{"formula": "amorphous 2:1:1 indium-gallium-zinc oxide", "case": "H atom (neighbours Zn at 1.66 Å (which has 3 O), In at 1.82 Å (4 O); nearest O at 2.37 and 2.72 Å) at an O vacancy holding one H (charge -1; as H on metal; the missing O was bonded to 3 In and 1 Zn; nearest metals Ga at 1.6 Å, In at 1.7 Å, In at 2.4 Å, Zn at 3.0 Å and In at 3.6 Å)", "xc": "HSE06 on r2SCAN geometries", "remark": "such values missed their lab check, which had only other elements; a learned potential made the glass; metals trap two of the electrons, and in HSE06 such forms are almost never as stable as charge +1", "²H quadrupole coupling constant C_Q [MHz]": 0.065, "asymmetry parameter of the nuclear quadrupole interaction": 0.43}
{"formula": "InGaZnO4 (amorphous, low density, 5.53 g/cm³)", "case": "H atom (neighbours Ga at 1.55 Å (which has 3 O); nearest O at 2.68 and 2.81 Å) at an O vacancy holding one H (charge +1; as H on metal; the missing O was bonded to 3 In and 1 Ga; nearest metals Ga at 1.9 Å, In at 2.5 Å, In at 2.5 Å, In at 2.6 Å and Ga at 3.3 Å)", "xc": "r2SCAN", "remark": "such values missed their lab check, which had only other elements; a learned potential made the glass", "²H quadrupole coupling constant C_Q [MHz]": 0.083, "asymmetry parameter of the nuclear quadrupole interaction": 0.06}
{"formula": "amorphous In-Zn oxide (In:Zn = 5:1)", "case": "H atom (neighbours In at 1.87 Å (which has 5 O), In at 1.99 Å (4 O); nearest O at 2.43 and 2.67 Å) at an O vacancy holding one H (charge -1; as H on metal; the missing O was bonded to 3 In; nearest metals In at 1.9 Å, In at 2.0 Å, In at 2.4 Å, In at 2.7 Å and Zn at 4.0 Å)", "xc": "HSE06 on r2SCAN geometries", "remark": "such values missed their lab check, which had only other elements; a learned potential made the glass; the structure isn't a minimum in HSE06; it may ionize in a larger cell; metals trap two of the electrons, and in HSE06 such forms are almost never as stable as charge +1", "²H quadrupole coupling constant C_Q [MHz]": 0.037, "asymmetry parameter of the nuclear quadrupole interaction": 0.88}
{"formula": "non-crystalline In-Zn oxide of metal composition In:Zn = 1:2", "case": "H atom (neighbours Zn at 1.63 Å (which has 3 O), Zn at 1.84 Å (4 O); nearest O at 2.54 and 2.68 Å) at interstitial H (charge -1; as H on metal; nearest metals Zn at 1.6 Å, Zn at 1.8 Å, Zn at 2.3 Å, Zn at 3.1 Å and In at 3.3 Å)", "xc": "r2SCAN", "remark": "such values missed their lab check, which had only other elements; a learned potential made the glass; usually not the lowest form at this charge; includes a lasting rearrangement of the glass", "²H quadrupole coupling constant C_Q [MHz]": 0.052, "asymmetry parameter of the nuclear quadrupole interaction": 0.34}
{"formula": "amorphous 3:1:2 indium-gallium-zinc oxide", "case": "H atom (neighbours Zn at 1.80 Å (which has 5 O), In at 1.90 Å (4 O); nearest O at 2.68 and 2.69 Å) at an O vacancy holding one H (charge +1; as H on metal; the missing O was bonded to 2 In and 2 Zn; nearest metals Zn at 1.8 Å, In at 2.1 Å, In at 2.5 Å, Zn at 2.6 Å and In at 3.1 Å)", "xc": "HSE06 on r2SCAN geometries", "remark": "such values missed their lab check, which had only other elements; a learned potential made the glass", "²H quadrupole coupling constant C_Q [MHz]": 0.064, "asymmetry parameter of the nuclear quadrupole interaction": 0.08}
{"formula": "amorphous In-Ga-Zn oxide (In:Ga:Zn = 1:1:4)", "case": "H atom (neighbours Zn at 1.65 Å (which has 3 O), Zn at 1.76 Å (3 O); nearest O at 2.75 and 2.88 Å) at an O vacancy holding two H (charge 0; as two H on metals; the missing O was bonded to 4 Zn; nearest metals Zn at 1.9 Å, Zn at 2.0 Å, Zn at 2.1 Å, Zn at 2.1 Å and Zn at 3.7 Å)", "xc": "r2SCAN", "remark": "such values missed their lab check, which had only other elements; a learned potential made the glass; includes a lasting rearrangement of the glass", "²H quadrupole coupling constant C_Q [MHz]": 0.070, "asymmetry parameter of the nuclear quadrupole interaction": 0.18}
{"formula": "non-crystalline In-Ga oxide of metal composition In:Ga = 1:1", "case": "H atom (of a hydroxyl; nearest O at 0.980 and 2.03 Å; its O has In at 2.17 Å (which has 5 O), In at 2.34 Å (6 O), In at 2.59 Å (7 O)) at interstitial H (charge +1; as a hydroxyl; nearest metals In at 2.7 Å, In at 2.7 Å, In at 2.9 Å, Ga at 2.9 Å and In at 3.0 Å)", "xc": "HSE06 on r2SCAN geometries", "remark": "such values missed their lab check, which had only other elements; a learned potential made the glass", "²H quadrupole coupling constant C_Q [MHz]": 0.253, "asymmetry parameter of the nuclear quadrupole interaction": 0.05}
{"formula": "amorphous 1:1:2 indium-gallium-zinc oxide", "case": "H atom (neighbours Zn at 1.68 Å (which has 4 O), In at 2.05 Å (5 O); nearest O at 2.50 and 2.56 Å) at interstitial H (charge -1; as H on metal; nearest metals Zn at 1.7 Å, In at 2.1 Å, Zn at 2.3 Å, Ga at 2.6 Å and In at 3.2 Å)", "xc": "r2SCAN", "remark": "such values missed their lab check, which had only other elements; a learned potential made the glass; usually not the lowest form at this charge", "²H quadrupole coupling constant C_Q [MHz]": 0.053, "asymmetry parameter of the nuclear quadrupole interaction": 0.10}
{"formula": "a-Ga2O3", "case": "H atom (of a hydroxyl; nearest O at 0.994 and 1.69 Å; its O has Ga at 1.86 Å (which has 4 O), Ga at 1.96 Å (5 O)) at interstitial H (charge +1; as a hydroxyl; nearest metals Ga at 2.4 Å, Ga at 2.5 Å, Ga at 2.6 Å, Ga at 2.7 Å and Ga at 3.2 Å)", "xc": "LAK on r2SCAN geometries", "remark": "such values missed their lab check, which had only other elements; a learned potential made the glass", "²H quadrupole coupling constant C_Q [MHz]": 0.203, "asymmetry parameter of the nuclear quadrupole interaction": 0.05}
{"formula": "amorphous 2:3:1 indium-gallium-zinc oxide", "case": "H atom (of a hydroxyl; nearest O at 0.974 and 2.52 Å; its O has Ga at 2.00 Å (which has 4 O), In at 2.28 Å (5 O), Zn at 2.37 Å (5 O)) at interstitial H (charge +1; as a hydroxyl; nearest metals Ga at 2.4 Å, Zn at 2.8 Å, In at 2.8 Å, In at 3.4 Å and In at 3.5 Å)", "xc": "r2SCAN", "remark": "such values missed their lab check, which had only other elements; a learned potential made the glass", "²H quadrupole coupling constant C_Q [MHz]": 0.279, "asymmetry parameter of the nuclear quadrupole interaction": 0.08}
{"formula": "non-crystalline In-Zn oxide of metal composition In:Zn = 1:3", "case": "H atom (neighbours Zn at 1.77 Å (which has 3 O), In at 1.87 Å (5 O); nearest O at 2.55 and 2.69 Å) at an O vacancy holding one H (charge +1; as H on metal; the missing O was bonded to 3 In and 1 Zn; nearest metals Zn at 2.0 Å, In at 2.1 Å, In at 2.2 Å, In at 2.7 Å and Zn at 2.8 Å)", "xc": "r2SCAN", "remark": "such values missed their lab check, which had only other elements; a learned potential made the glass", "²H quadrupole coupling constant C_Q [MHz]": 0.045, "asymmetry parameter of the nuclear quadrupole interaction": 0.62}
{"formula": "a-In2O3", "case": "H atom (of a hydroxyl; nearest O at 0.976 and 2.17 Å; its O has In at 2.17 Å (which has 6 O), In at 2.37 Å (6 O), In at 2.45 Å (5 O)) at an O vacancy holding two H (charge +2; as one H on metal and a hydroxyl; the missing O was bonded to 4 In; nearest metals In at 2.0 Å, In at 2.3 Å, In at 2.4 Å, In at 3.0 Å and In at 3.7 Å)", "xc": "LAK on r2SCAN geometries", "remark": "such values missed their lab check, which had only other elements; a learned potential made the glass", "²H quadrupole coupling constant C_Q [MHz]": 0.265, "asymmetry parameter of the nuclear quadrupole interaction": 0.05}
{"formula": "amorphous 5:1:3 indium-gallium-zinc oxide", "case": "H atom (neighbours In at 1.94 Å (which has 4 O), In at 2.06 Å (5 O); nearest O at 2.78 and 2.83 Å) at an O vacancy holding two H (charge 0; as two H on metals; the missing O was bonded to 2 In and 1 Zn; nearest metals In at 2.1 Å, In at 2.1 Å, Zn at 2.2 Å, In at 3.2 Å and Zn at 3.2 Å)", "xc": "HSE06 on r2SCAN geometries", "remark": "such values missed their lab check, which had only other elements; a learned potential made the glass", "²H quadrupole coupling constant C_Q [MHz]": 0.045, "asymmetry parameter of the nuclear quadrupole interaction": 0.33}
{"formula": "amorphous 1:3:6 indium-gallium-zinc oxide", "case": "H atom (of a hydroxyl; nearest O at 0.980 and 1.76 Å; its O has Zn at 1.93 Å (which has 4 O), Zn at 1.98 Å (4 O)) at interstitial H (charge -1; as a hydroxyl; nearest metals Zn at 2.4 Å, Zn at 2.5 Å, Zn at 2.6 Å, Ga at 2.6 Å and Zn at 3.0 Å)", "xc": "r2SCAN", "remark": "such values missed their lab check, which had only other elements; a learned potential made the glass; metals trap two of the electrons, and in HSE06 such forms are almost never as stable as charge +1; includes a lasting rearrangement of the glass", "²H quadrupole coupling constant C_Q [MHz]": 0.242, "asymmetry parameter of the nuclear quadrupole interaction": 0.06}
{"formula": "amorphous In-Ga-Zn oxide (In:Ga:Zn = 10:1:1)", "case": "H atom (neighbours In at 1.94 Å (which has 5 O), In at 1.95 Å (5 O); nearest O at 2.54 and 2.61 Å) at an O vacancy holding two H (charge 0; as two H on metals; the missing O was bonded to 3 In and 1 Zn; nearest metals In at 2.1 Å, In at 2.2 Å, Zn at 2.3 Å, In at 3.1 Å and In at 3.2 Å)", "xc": "r2SCAN", "remark": "such values missed their lab check, which had only other elements; a learned potential made the glass", "²H quadrupole coupling constant C_Q [MHz]": 0.036, "asymmetry parameter of the nuclear quadrupole interaction": 0.72}
{"formula": "amorphous In-Ga-Zn oxide (In:Ga:Zn = 2:2:1)", "case": "H atom (of a hydroxyl; nearest O at 1.021 and 1.49 Å; its O has In at 2.20 Å (which has 5 O), In at 2.32 Å (4 O), In at 2.33 Å (6 O)) at interstitial H (charge -1; as a hydroxyl; nearest metals In at 2.5 Å, In at 2.7 Å, Ga at 2.8 Å, In at 2.8 Å and In at 2.9 Å)", "xc": "HSE06 on r2SCAN geometries", "remark": "such values missed their lab check, which had only other elements; a learned potential made the glass; metals trap two of the electrons, and in HSE06 such forms are almost never as stable as charge +1", "²H quadrupole coupling constant C_Q [MHz]": 0.149, "asymmetry parameter of the nuclear quadrupole interaction": 0.10}
{"formula": "amorphous 1:3:2 indium-gallium-zinc oxide", "case": "H atom (of a hydroxyl; nearest O at 0.971 and 2.12 Å; its O has Zn at 2.08 Å (which has 5 O), In at 2.27 Å (6 O), In at 2.32 Å (6 O)) at interstitial H (charge +1; as a hydroxyl; nearest metals Zn at 2.4 Å, In at 2.5 Å, In at 2.8 Å, Ga at 2.9 Å and Zn at 2.9 Å)", "xc": "r2SCAN", "remark": "such values missed their lab check, which had only other elements; a learned potential made the glass", "²H quadrupole coupling constant C_Q [MHz]": 0.286, "asymmetry parameter of the nuclear quadrupole interaction": 0.04}
{"formula": "amorphous 1:4:1 indium-gallium-zinc oxide", "case": "H atom (neighbours Ga at 1.70 Å (which has 3 O), Ga at 1.70 Å (3 O); nearest O at 2.69 and 2.73 Å) at an O vacancy holding one H (charge +1; as H on metal; the missing O was bonded to 1 In and 2 Ga; nearest metals Ga at 1.7 Å, Ga at 1.9 Å, In at 2.2 Å, Ga at 3.4 Å and In at 3.4 Å)", "xc": "r2SCAN", "remark": "such values missed their lab check, which had only other elements; a learned potential made the glass", "²H quadrupole coupling constant C_Q [MHz]": 0.076, "asymmetry parameter of the nuclear quadrupole interaction": 0.20}
{"formula": "amorphous 3:1:1 indium-gallium-zinc oxide", "case": "H atom (of a hydroxyl; nearest O at 0.977 and 2.17 Å; its O has In at 2.28 Å (which has 6 O), In at 2.30 Å (6 O), In at 2.31 Å (6 O)) at interstitial H (charge +1; as a hydroxyl; nearest metals In at 2.6 Å, Zn at 2.7 Å, In at 2.7 Å, Ga at 2.7 Å and In at 2.8 Å)", "xc": "r2SCAN", "remark": "such values missed their lab check, which had only other elements; a learned potential made the glass", "²H quadrupole coupling constant C_Q [MHz]": 0.265, "asymmetry parameter of the nuclear quadrupole interaction": 0.03}
{"formula": "amorphous 4:1:1 indium-gallium-zinc oxide", "case": "H atom (neighbours In at 1.91 Å (which has 4 O), In at 2.04 Å (6 O); nearest O at 2.58 and 2.59 Å) at interstitial H (charge -1; as H on metal; nearest metals In at 1.9 Å, In at 2.0 Å, Ga at 2.8 Å, In at 3.0 Å and In at 3.1 Å)", "xc": "r2SCAN", "remark": "such values missed their lab check, which had only other elements; a learned potential made the glass; usually not the lowest form at this charge", "²H quadrupole coupling constant C_Q [MHz]": 0.033, "asymmetry parameter of the nuclear quadrupole interaction": 0.52}